Relaxed structures from a DFT study of the aqueous equilibrium [RuO(OH)4] + C2H2O4 ⇌ [RuO2(C2O4)(H2O)] + 2 H2O; ligand, in any protonation state: oxalate

They can include metastable forms and fragments. Learned potentials proposed many of the starting structures.

A dissolved species (2 C, 4 H, 8 O and 1 Ru atoms, triplet), relaxed in B3LYP-D4 in a continuum of water:
15
pbc="F F F"
Ru 0.342 0.912 0.166
O -1.153 1.059 -1.165
C -1.312 0.041 -1.969
O -2.158 -0.017 -2.84
C -0.316 -1.126 -1.716
O 0.498 -0.904 -0.718
O -0.318 -2.13 -2.399
O 1.472 1.755 -0.783
O 1.864 0.489 1.565
O -0.38 2.065 1.212
O -0.954 -0.485 1.392
H 2.606 -0.021 1.19
H -1.09 -0.209 2.314
H -0.639 -1.404 1.422
H 1.539 -0.025 2.329

A dissolved species (2 C, 4 H, 8 O and 1 Ru atoms, triplet), relaxed in B3LYP-D4 in a continuum of water:
15
pbc="F F F"
Ru 1.03 1.047 -0.284
O -3.222 -2.261 0.106
C -2.684 -1.242 -0.54
O -3.22 -0.697 -1.475
C -1.299 -0.814 0.021
O -0.767 0.157 -0.62
O -0.852 -1.423 0.994
O 2.908 1.917 0.132
O 0.272 2.57 -0.111
O 1.526 0.714 -1.891
O 1.407 -0.053 1.157
H -2.625 -2.549 0.828
H 0.657 -0.691 1.317
H 3.305 1.549 0.945
H 3.564 1.775 -0.577

A dissolved species (2 C, 2 H, 7 O and 1 Ru atoms, triplet), relaxed in B3LYP-D4 in a continuum of water:
12
pbc="F F F"
Ru -0.114 -0.635 0.708
O 0.636 0.681 -0.497
C -0.144 1.121 -1.484
O 0.206 1.939 -2.294
C -1.549 0.46 -1.473
O -1.698 -0.406 -0.507
O -2.395 0.743 -2.294
O -0.005 -2.315 0.472
O 1.682 -0.643 1.799
O -0.98 -0.253 2.119
H 1.905 0.228 2.178
H 2.456 -0.919 1.272

A dissolved species (2 C, 4 H, 8 O and 1 Ru atoms, triplet), relaxed in B3LYP-D4 in a continuum of water:
15
pbc="F F F"
Ru 0.682 -0.241 -0.674
O 0.805 -1.576 0.82
C 0.488 -1.142 2.01
O 0.526 -1.82 3.019
C 0.038 0.346 2.042
O 0.02 0.905 0.861
O -0.26 0.904 3.079
O 0.54 -1.474 -1.859
O -1.565 -0.493 -0.649
O 2.323 0.198 -0.62
O 0.346 1.286 -2.09
H -1.954 -0.736 -1.507
H -2.055 0.287 -0.336
H 0.665 2.158 -1.791
H -0.598 1.399 -2.305

A dissolved species (2 C, 4 H, 8 O and 1 Ru atoms, singlet), relaxed in B3LYP-D4 in a continuum of water:
15
pbc="F F F"
Ru 1.361 0.452 -0.23
O -0.425 -0.261 -0.882
C -1.42 -0.596 -0.145
O -1.51 -0.559 1.081
C -2.644 -1.108 -0.958
O -3.667 -1.458 -0.2
O -2.662 -1.178 -2.163
O 1.02 1.942 -0.924
O 3.265 1.156 0.375
O 2.11 -0.959 -0.748
O 0.971 0.422 1.604
H 0.05 0.084 1.714
H 3.783 1.557 -0.347
H -3.442 -1.322 0.745
H 3.21 1.829 1.078

A dissolved species (2 C, 2 H, 7 O and 1 Ru atoms, singlet), relaxed in B3LYP-D4 in a continuum of water:
12
pbc="F F F"
Ru -0.307 -0.177 0.923
O -1.274 0.302 -0.72
C -0.7 -0.051 -1.857
O -1.227 0.035 -2.938
C 0.743 -0.568 -1.652
O 1.104 -0.57 -0.376
O 1.461 -0.918 -2.554
O 1.099 0.439 1.98
O -0.93 -1.527 1.571
O -1.201 1.313 1.587
H 1.944 0.043 1.683
H -0.711 1.68 2.352

A dissolved species (2 C, 4 H, 8 O and 1 Ru atoms, singlet), relaxed in B3LYP-D4 in a continuum of water:
15
pbc="F F F"
Ru 0.129 0.105 -1.074
O -0.499 -1.435 -0.002
C -1.518 -1.174 0.79
O -2.073 -2.006 1.471
C -1.967 0.313 0.769
O -1.258 1.072 -0.038
O -2.892 0.715 1.437
O 0.98 0.389 1.216
O 1.022 1.743 -1.198
O 1.826 -0.679 -1.203
O -0.581 -0.13 -2.518
H 1.968 1.595 -1.403
H 1.319 1.294 1.322
H 1.75 -0.185 1.364
H 1.793 -1.618 -0.934

A dissolved species (2 C, 6 H, 9 O and 1 Ru atoms, singlet), relaxed in B3LYP-D4 in a continuum of water:
18
pbc="F F F"
Ru -0.505 -0.919 0.188
O 1.452 4.035 -0.511
C 1.683 2.742 -0.653
O 2.712 2.303 -1.107
C 0.5 1.849 -0.177
O 0.736 0.594 -0.3
O -0.508 2.401 0.255
O -1.704 -2.65 0.657
O 0.298 -1.261 1.647
O -1.944 0.138 0.785
O 1.274 -2.253 -0.549
O -0.947 -1.226 -1.425
H -1.681 1.083 0.696
H -2.525 -2.672 0.133
H -1.987 -2.651 1.59
H 0.561 4.171 -0.124
H 1.587 -2.838 0.161
H 0.997 -2.845 -1.268

A dissolved species with 12 outer waters (2 C, 26 H, 19 O and 1 Ru atoms, singlet), relaxed in B3LYP-D4 in a continuum of water:
48
pbc="F F F"
Ru -1.354 2.493 1.381
O -2.435 3.527 0.079
C -2.352 3.143 -1.176
O -3.076 3.53 -2.063
C -1.18 2.169 -1.406
O -0.535 1.867 -0.301
O -0.87 1.757 -2.504
O 0.355 2.256 2.076
O -2.339 1.431 2.119
O -1.36 4.103 2.289
H 0.774 1.415 1.69
H -0.625 4.154 2.972
O -3.251 0.291 -0.67
H -2.483 -0.239 -0.361
H -3.271 0.157 -1.64
O -0.015 -3.679 3.485
H 0.666 -2.958 3.5
H -0.64 -3.449 4.189
O 1.613 -2.322 -4.131
H 2.485 -2.311 -3.665
H 1.779 -1.901 -4.988
O 1.918 -1.744 3.423
H 1.945 -1.199 4.224
H 1.702 -1.115 2.689
O 3.89 -2.225 -2.567
H 3.618 -1.499 -1.958
H 4.693 -1.901 -3.003
O 2.761 -0.24 -0.952
H 1.909 -0.347 -1.457
H 3.098 0.634 -1.204
O 0.439 -0.749 -2.23
H 0.739 -1.272 -3.014
H 0.053 0.087 -2.553
O -0.948 -1.156 0.12
H -0.507 -1.182 -0.759
H -1.072 -2.096 0.4
O -1.22 -3.724 1.025
H -2.144 -3.984 1.157
H -0.819 -3.722 1.932
O 0.61 4.157 4.124
H 1.23 4.898 4.029
H 1.032 3.413 3.657
O 1.245 -0.093 1.353
H 0.421 -0.494 0.966
H 1.893 -0.114 0.608
O -3.156 0.177 -3.511
H -2.356 0.731 -3.508
H -2.863 -0.676 -3.867

A dissolved species with 12 outer waters (2 C, 26 H, 19 O and 1 Ru atoms, singlet), relaxed in B3LYP-D4 in a continuum of water:
48
pbc="F F F"
Ru -1.724 1.045 1.167
O -2.536 2.292 -0.121
C -2.593 1.878 -1.374
O -3.182 2.463 -2.251
C -1.833 0.557 -1.593
O -1.233 0.121 -0.505
O -1.819 -0.02 -2.658
O -0.02 0.603 1.727
O -2.84 0.175 1.971
O -1.421 2.631 2.088
H 0.396 -0.164 1.214
H -0.695 2.555 2.788
O 0.384 2.824 4.011
H 1.07 2.139 3.988
H 0.836 3.653 3.714
O -0.472 -5.773 -0.533
H -0.224 -4.827 -0.683
H 0.207 -6.123 0.064
O 0.473 -1.668 -3.138
H 1.087 -1.012 -2.73
H -0.382 -1.195 -3.13
O 1.388 5.154 2.952
H 1.261 4.874 2.019
H 2.338 5.328 3.037
O 1.338 -1.285 0.531
H 1.981 -1.706 1.122
H 0.825 -2.022 0.092
O -2.709 -2.632 -0.165
H -2.884 -3.534 0.2
H -2.771 -2.027 0.589
O 4.572 0.773 -2.277
H 5.167 0.038 -2.056
H 4.916 1.523 -1.767
O 0.737 3.867 0.491
H 1.338 3.137 0.709
H -0.105 3.604 0.908
O -2.937 -5.269 0.599
H -2.045 -5.535 0.262
H -2.902 -5.424 1.555
O 1.908 0.241 -1.73
H 2.866 0.409 -1.885
H 1.844 -0.238 -0.874
O 0.226 2.459 -2.018
H 0.832 1.695 -1.891
H 0.366 3.013 -1.226
O -0.093 -3.08 -0.839
H 0.099 -2.674 -1.72
H -1.033 -2.842 -0.634

A dissolved species with 12 outer waters (2 C, 28 H, 20 O and 1 Ru atoms, singlet), relaxed in B3LYP-D4 in a continuum of water:
51
pbc="F F F"
Ru 0.047 0.467 -0.748
O -0.555 -0.452 0.897
C -1.388 0.232 1.637
O -1.841 -0.187 2.684
C -1.728 1.636 1.078
O -1.109 1.933 -0.036
O -2.485 2.396 1.651
O 1.246 1.476 1.053
O 1.011 1.779 -1.667
O 1.586 -0.609 -0.738
O -0.929 -0.201 -1.868
H 1.923 1.497 -1.974
H 1.304 2.442 0.856
H 2.183 1.164 1.035
H 1.469 -1.386 -0.113
O -2.667 -2.801 0.269
H -1.907 -3.035 -0.318
H -2.274 -2.749 1.154
O 2.95 3.189 -4.748
H 3.176 2.498 -4.085
H 3.713 3.218 -5.343
O -5.718 0.151 1.595
H -5.977 -0.699 1.982
H -5.325 0.663 2.342
O 2.773 -1.336 -3.141
H 3.443 -2.016 -2.973
H 2.3 -1.228 -2.288
O 3.405 1.28 -2.774
H 4.178 1.373 -2.196
H 3.347 0.317 -2.997
O -4.476 1.704 3.512
H -4.139 1.172 4.248
H -3.684 1.913 2.972
O -0.47 -3.418 -1.287
H -0.435 -4.358 -1.521
H 0.223 -3.3 -0.597
O -3.569 -0.186 -0.187
H -3.258 -1.11 -0.06
H -4.323 -0.088 0.435
O -0.323 -2.688 2.997
H -0.908 -1.904 2.96
H -0.923 -3.446 3.073
O 1.29 4.02 0.009
H 1.199 3.474 -0.798
H 2.164 4.434 -0.064
O 3.781 0.471 0.632
H 3.308 0.024 -0.098
H 4.337 1.136 0.198
O 1.277 -2.792 0.768
H 0.718 -2.754 1.587
H 2.063 -3.312 0.993

A dissolved species with 12 outer waters (2 C, 28 H, 20 O and 1 Ru atoms, singlet), relaxed in B3LYP-D4 in a continuum of water:
51
pbc="F F F"
Ru 0.585 1.25 -1.07
O -0.445 -0.307 -0.347
C -1.555 0.018 0.249
O -2.25 -0.778 0.863
C -1.931 1.52 0.165
O -1.044 2.263 -0.429
O -2.962 1.944 0.657
O 0.76 1.37 1.226
O 1.591 2.806 -0.876
O 2.181 0.314 -0.903
O 0.205 1.158 -2.66
H 2.544 2.617 -0.636
H 0.626 2.302 1.554
H 1.655 1.089 1.549
H 2.034 -0.677 -0.902
O -0.093 -3.785 -0.686
H -0.735 -3.319 -1.267
H -0.296 -3.489 0.23
O -2.273 4.563 1.556
H -2.67 3.726 1.236
H -2.797 4.807 2.335
O 2.019 -2.294 -1.36
H 2.847 -2.787 -1.264
H 1.288 -2.899 -1.047
O 0.784 -1.705 -3.762
H 0.826 -0.744 -3.886
H 1.345 -1.882 -2.971
O -0.452 -2.721 1.857
H -0.818 -3.243 2.587
H -1.148 -2.071 1.619
O -3.051 0.073 -2.306
H -2.554 -0.766 -2.414
H -3.769 -0.152 -1.678
O -1.601 -2.343 -2.581
H -2.089 -2.935 -3.174
H -0.779 -2.099 -3.08
O 4.051 2.452 0.22
H 4.762 2.118 -0.348
H 3.84 1.706 0.824
O 3.168 0.479 2.063
H 2.89 -0.475 2.073
H 3.367 0.702 2.985
O 2.275 -2.088 2.043
H 1.303 -2.24 2.003
H 2.572 -2.585 2.82
O 0.332 3.863 2.133
H 0.442 3.921 3.094
H -0.606 4.129 1.965
O -4.928 -0.602 -0.25
H -4.164 -0.707 0.348
H -5.282 -1.498 -0.357

A dissolved species with 12 outer waters (2 C, 26 H, 19 O and 1 Ru atoms, triplet), relaxed in B3LYP-D4 in a continuum of water:
48
pbc="F F F"
Ru -2.498 -0.745 -1.574
O -1.194 0.491 -2.297
C -1.508 1.14 -3.406
O -0.749 1.907 -3.953
C -2.918 0.787 -3.943
O -3.52 -0.116 -3.227
O -3.366 1.314 -4.943
O -2.561 -2.385 -2.011
O -1.211 -1.052 -0.033
O -3.765 -0.324 -0.518
H -1.442 -0.416 0.787
H -0.25 -0.827 -0.306
O 1.247 -0.51 -0.601
H 1.392 0.139 -1.326
H 1.574 -0.063 0.223
O 1.076 -2.454 3.486
H 1.977 -2.293 3.132
H 0.587 -2.834 2.716
O -1.763 0.486 1.849
H -1.613 1.382 1.435
H -1.065 0.383 2.544
O 2.338 -2.946 -0.125
H 2.018 -2.086 -0.496
H 2.77 -3.415 -0.855
O 1.686 1.546 -2.442
H 0.952 1.744 -3.058
H 2.503 1.679 -2.946
O -1.34 2.834 0.612
H -0.392 2.841 0.333
H -1.878 2.841 -0.21
O 2.199 0.625 1.695
H 1.514 0.551 2.4
H 2.811 -0.122 1.877
O 0.266 0.102 3.606
H 0.273 0.442 4.514
H 0.517 -0.863 3.661
O -0.112 -3.458 1.168
H -0.641 -2.731 0.785
H 0.727 -3.427 0.659
O -3.062 2.798 -1.614
H -3.775 2.191 -1.361
H -3.508 3.643 -1.778
O 1.374 2.828 0.033
H 1.504 2.451 -0.865
H 1.748 2.15 0.63
O 3.467 -1.83 2.12
H 4.378 -2.084 2.333
H 3.233 -2.313 1.291

A dissolved species with 12 outer waters (2 C, 26 H, 19 O and 1 Ru atoms, triplet), relaxed in B3LYP-D4 in a continuum of water:
48
pbc="F F F"
Ru -1.258 -0.65 -0.688
O -1.015 0.737 -2.006
C -1.988 0.908 -2.902
O -1.939 1.737 -3.773
C -3.168 -0.075 -2.704
O -2.993 -0.888 -1.702
O -4.138 -0.06 -3.435
O -0.787 -2.269 -0.915
O 0.564 -0.145 0.093
O -2.036 -0.401 0.805
H 0.578 0.815 0.463
H 1.323 -0.255 -0.587
O -1.383 3.571 -0.428
H -0.708 3.117 0.13
H -1.558 4.409 0.025
O -3.708 2.123 -0.773
H -3.67 1.377 -0.157
H -2.87 2.619 -0.612
O 2.417 -0.539 -1.633
H 2.727 -1.486 -1.521
H 3.201 0.018 -1.512
O -1.091 -1.725 -4.275
H -0.261 -1.202 -4.182
H -1.166 -2.214 -3.443
O 1.22 -0.196 -4.124
H 1.654 -0.297 -3.245
H 0.9 0.719 -4.135
O 3.082 -3.102 -1.335
H 3.967 -3.256 -0.97
H 2.452 -3.457 -0.655
O 1.626 2.425 5.456
H 1.398 2.09 6.338
H 2.481 2.011 5.256
O -0.332 1.879 3.555
H -0.562 0.92 3.621
H 0.361 2.035 4.235
O 1.212 -3.95 0.474
H 1.275 -3.272 1.187
H 0.412 -3.69 -0.013
O 0.504 2.212 1.078
H 0.223 2.117 2.042
H 1.369 2.652 1.089
O 1.25 -1.801 2.238
H 2.111 -1.555 2.612
H 1.099 -1.173 1.497
O -1.001 -0.813 3.553
H -1.597 -0.794 2.785
H -0.181 -1.223 3.194
